Calculated properties

Within r²SCAN shifted to the HSE06 gap, Na2Sc2TeS6 in C2/m is found to have a RI (λ = 589 nm, ⊥ ab plane) of 2.63, an index of refraction along a at a wavelength of 589 nm of 3.15 and a n_b(589 nm) of 3.21.
K2Co(SeO4)2·2H2O in P-1 was studied in r²SCAN+U, where its magnitude of the Co quadrupole coupling constant equals 98.7 MHz, its highest Co NQR frequency equals 20.1 MHz, its selenium electric field gradient (V_zz) equals -2.79 ×10²¹ V/m² and its asymmetry parameter of the electric field gradient at Se equals 0.43.
Within DFT-r2SCAN, Ag3Zn12Ga intermetallic in P4/mmm is found to have a bandwidth of hyperbolic dispersion of 0.00 eV and an interband ε_2 averaged over 800–2500 nm of 65.
Li4Y3VO8 (lithium yttrium vanadium oxide) in C2 was studied in r²SCAN+U, where its E_above_hull equals 64 meV per atom and its theoretical density equals 4.20 g cm⁻³.
Au6In2Si (gold indium silicide) in R-3m was studied in DFT-r2SCAN, where its ρλ product along the least favorable axis equals 14.6 ×10⁻¹⁶ Ω m².
Within DFT-r2SCAN, half-Heusler BiHfRh is found to have an E_above_hull of 0.0 meV per atom, a cohesive energy of 5.43 eV/atom, a theoretical density of 12.55 g cm⁻³ and a formation energy per atom including spin-orbit coupling of -0.689 eV/atom.
Within r²SCAN with spin–orbit coupling, lead monosulfide in I4/mmm is found to have a valence-band spin-splitting energy of 0.00 meV, a valence-band spin-splitting constant of 0.00 eV Å, a spin-splitting energy ΔE (CB) of 0.00 meV and a spin-splitting coefficient α_CB of 0.00 eV Å.
Within DFT-r2SCAN, LaAu2Al2 intermetallic in P4/nmm is found to have a real part of the dielectric constant at a wavelength of 633 nm of -3.2 and an imaginary permittivity ε″ at 633 nm of 13.
W3NiIr4 in I4/mmm was studied in DFT-r2SCAN, where its NN Ni–Ir separation equals 2.68 angstrom and its NN W–Ir separation equals 2.68 angstrom.
Within DFT-r2SCAN, Pt6Sn2B (platinum tin boride) in C2/m is found to have a density of electronic states at ε_F of 0.28 per eV per atom.
Within DFT-r2SCAN, Ca3Pt7Si2 in R-3m is found to have a reflectance at a wavelength of 450 nm of 51 %, a reflectance at a wavelength of 550 nm of 58 %, a reflectance at a wavelength of 633 nm of 60 % and a reflectance at a wavelength of 650 nm of 61 %.
Within DFT-r2SCAN, SrCa5Cd4 in P4/mmm is found to have a Sr-4d N(E_F) per eV per Sr atom of 1.10, a Ca-3d N(E_F) per eV per Ca atom of 0.63 and a Cd-4d N(E_F) per eV per Cd atom of 0.006.